Re2S3Se in P-1
functional: derived from r2SCAN and from the RPA on formation and cohesion (on r2SCAN's orbitals)
heat released on formation per unit volume in the random phase approximation: 4.55 kJ/cm³

SiTi3 in P6_3/mmc
functional: derived from r2SCAN and from the RPA on formation and cohesion (on r2SCAN's orbitals)
heat released on formation per unit volume in the random phase approximation: 4.47 kJ/cm³